Mg2NF in I41/amd, (001) surface, 7.5 Å film; r2SCAN; ionization potential: 4.14 eV